| Compound | System | Functional | Remark | Result |
|---|---|---|---|---|
| amorphous HfO2 surface with 6.7 nm⁻² OH, modified by OH→Cl replacement at 6.7 nm⁻² | recoil ejection of HfCl4 from the surface, HfCl4 kicked as a unit along the outward surface normal, shared ligands included, bound by 2 Hf-O and 4 Cl-Hf bonds, Hf 2.37 Å below the topmost atom, 1.19 nm² supercell, T = 0 K | r2SCAN meta-GGA | not checked against measurements; a learned potential made the glass | frozen-atom removal energy (to take neutral HfCl4 far away with every atom frozen) 13.09 eV |
| hydrogen-terminated silicon (100)-(2×1) with singly capped dimer atoms, modified by adding 0.8 × 10¹⁴ cm⁻² of HF | recoil ejection of H from the surface, hydrogen at a depth of 0.01 Å from the slab's highest atom, attached through 1 H–Si bond, recoiling perpendicularly outward, 0 K, 1.18 nm² cell | r²SCAN+rVV10 on r²SCAN geometries | the same calculation in r2SCAN missed its lab check on differences between elements' cohesive energies | frozen-atom removal energy (to take neutral H far away with every atom frozen) 3.52 eV |
| Ge(100)(2×1) with every dimer capped by OH on one atom and H on the other, the OH groups all on the same side of the row | recoil ejection of H from the surface, hydrogen at a depth of 0.66 Å from the slab's highest atom, attached through 1 H–Ge bond, recoiling perpendicularly outward, 0 K, 1.28 nm² cell | PBEsol on r²SCAN geometries | the same calculation in r2SCAN missed its lab check on differences between elements' cohesive energies | frozen-atom removal energy (to take neutral H far away with every atom frozen) 3.14 eV |
| amorphous SiO2 with 2.1 OSiMe3 and 2.1 OH per nm² | recoil ejection of H from the surface, kick along the outward normal to the H atom, which has 1 H-O bond to the surface and lies 3.80 Å below the highest atom, 1.45 nm² cell at 0 K | r2SCAN meta-GGA | not checked against measurements; a learned potential made the glass | frozen-atom removal energy (to take neutral H far away with every atom frozen) 5.56 eV |
| uncovered alpha-Al2O3(0001) surface | recoil ejection of Al from the surface, Al recoil at polar 50° from the outward normal, random open azimuth, Al outermost with 3 bonds to surface O atoms, 1.37 nm² slab cell, 0 K | RPBE on r²SCAN geometries | not checked against measurements | frozen-atom removal energy (to take neutral Al far away with every atom frozen) 13.05 eV |
| initially bare Mo(110), then modified (added N: 1.2 per nm²) | recoil ejection of MoN from the surface, kick along the outward normal to the group MoN as a whole with ligands that it shared with its neighbours, which has 10 Mo-Mo and 3 N-Mo bonds to the surface and whose Mo lies 1.10 Å below the highest atom, 0.84 nm² cell at 0 K | RPBE on r²SCAN geometries | the same calculation in r2SCAN missed its lab check on differences between elements' cohesive energies | frozen-atom removal energy (to take neutral MoN far away with every atom frozen) 11.62 eV |
| initially bare TiN(100), then modified (N replaced by O: 1.4 per nm²) | recoil ejection of Ti from the surface, kick along the outward normal to the Ti atom, which has 4 Ti-N and 1 Ti-O bonds to the surface and lies 0.20 Å below the highest atom, 0.71 nm² cell at 0 K | PBEsol on r²SCAN geometries | not checked against measurements; the free atom's calculated spin isn't the real one's | frozen-atom removal energy (to take neutral Ti far away with every atom frozen) 10.27 eV |
| initially clean W(110) surface with H at a coverage of 10.6 × 10¹⁴ cm⁻² | recoil ejection of H from the surface, momentum imparted along the outward normal to the topmost atom, H, held to the surface by 3 H-W bonds, 0.85 nm² surface cell at 0 K | RPBE on r²SCAN geometries | the same calculation in r2SCAN missed its lab check on differences between elements' cohesive energies | frozen-atom removal energy (to take neutral H far away with every atom frozen) 2.98 eV |